NbSc<sub>2</sub>Si<sub>2</sub> (P4/mbm, #127), Sc-site Hf (Hf<sub>Sc</sub>), substituted fraction x = 1/12 by HSE06 → density of states within about 0.4 eV of the Fermi energy 0.536 states/eV per atom
BiSc<sub>2</sub>SbTe<sub>6</sub> (Pm, #6), 2D sheet, N = 2 layers by rev-vdW-DF2 (remark: doubtful: the gap is so narrow that the bands may be crossed or inverted) → calculated electronic band gap 0.13 eV
CdFrI<sub>3</sub> (C2/m, #12) by MS1 → average electron effective mass 0.41 m_0
SnAuSbTe<sub>3</sub> (P2<sub>1</sub>/m, #11), (010)-oriented surface, 6.4 Å thick layer by r2SCAN → electron affinity χ 4.23 eV
In<sub>5</sub>N<sub>3</sub>As<sub>2</sub> (R-3m, #166) by SG4 → density of states within about 0.4 eV of the Fermi energy 0.274 states/eV per atom
TlMnVBr6 (P312), neutral H interstitial, 27-atom cell by HSE06 → density of states within about 0.4 eV of the Fermi energy 0.052 states/eV per atom, spin polarization ratio near the Fermi energy 100 %, total spin magnetic moment of the cell 22 μB, largest on-site spin moment 4.639 μB
AlRuVTa (F-43m, #216), (110)-oriented surface, 4.4 Å thick layer by PBEsol → work function Φ 4.54 eV
AlRh<sub>3</sub> (I4/mmm, #139), Al-site Pb (Pb<sub>Al</sub>), substituted fraction x = 1/8 by r2SCAN → ΔE<sub>sub</sub> 2.42 eV
CsRb4Br5 (I4/mmm), (110) surface, 13.9 Å film by PET-OMAD-S (machine-learned potential) → specific surface energy 0.09 J m-2
Fe3Si4 (C2/m), (001) surface, 13.3 Å film by r2SCAN → density of states within about 0.2 eV of the Fermi energy 0.462 states/eV per atom, spin polarization ratio near the Fermi energy -20.01 %, largest on-site spin moment 2.115 μB
PtIr<sub>2</sub>Ti<sub>3</sub>, film with its surfaces parallel to the (101) planes, t<sub>film</sub> ≈ 11 Å, surface ∥ parent {301}_tet, Ni replacing the outermost Ir by PBEsol → density of states within about 0.2 eV of the Fermi energy 1.105 states/eV per atom
MgLiN (F-43m, #216), (110)-oriented surface, 8.8 Å thick layer by r²SCAN+rVV10 → electron affinity χ 2.62 eV
CuPd<sub>2</sub>Mg<sub>6</sub> (P-3m1, #164), (11-20)-oriented surface, 9.1 Å thick layer by HSE06 (remark: doubtful: it includes the strain energy of another functional's geometry) → specific surface energy 0.88 J m-2
PtSn<sub>4</sub>S<sub>8</sub>Se<sub>2</sub> (P3m1, #156), Sn-site Sb (Sb<sub>Sn</sub>) (site 2 of 4), 8.33% Sb-doped by rVV10 → calculated energy gap between occupied and unoccupied states 0.000 eV
GaAu<sub>2</sub>Sr (P6<sub>3</sub>/mmc, #194) by HSE06 (remark: doubtful: it includes the strain energy of another functional's geometry) → ΔH<sub>f</sub> -0.56 eV/atom
InPtRh<sub>2</sub> (I4/mmm, #139), (100)-oriented surface, 6.0 Å thick layer by HSE06 → work function Φ 4.87 eV
Al<sub>4</sub>Ag<sub>3</sub>Co (C222, #21) by PBEsol → reflectance R at λ = 589 nm 67.64 %, n(589 nm) 2.860, Im(ñ) at 589 nm 4.523, Im(ñ) at 193 nm 1.830
SrCa2Zn2Si2 (R-3m) by r²SCAN+SOC → density of states within about 0.2 eV of the Fermi energy 0.340 states/eV per atom
Rb<sub>2</sub>I<sub>2</sub>Cl<sub>11</sub>F (P1, #1), middle dopant pair by HSE06 (remark: doubtful: the cells may differ in a second way, such as a distortion that only some of them made, so their differences needn't come from the stated change) → calculated maximum gap around the Fermi energy 2.795 eV, calculated energy gap between occupied and unoccupied states 2.795 eV
PbSnSSe (Cm), As substituting for Se (next to 2 Pb and 3 Sn), 1 in 6 by r²SCAN+rVV10 → ΔE<sub>sub</sub> 1.64 eV
Cr<sub>7</sub>V (I4/mmm, #139), (100)-oriented surface, 4.0 Å thick layer by r2SCAN → density of states within about 0.2 eV of the Fermi energy 1.201 states/eV per atom
Ga<sub>2</sub>Mo<sub>2</sub>Ti (P4/mbm, #127), (101)-oriented surface, 9.1 Å thick layer by HSE06 (remark: doubtful: it includes the strain energy of another functional's geometry) → specific surface energy 2.48 J m-2
AlPtRhMn (F-43m, #216), (110)-oriented surface, 4.3 Å thick layer by HLE17 → work function Φ 5.14 eV
PtSrBaGe (R3m, #160), (11-20)-oriented surface, 11.0 Å thick layer by PBEsol → work function Φ 2.87 eV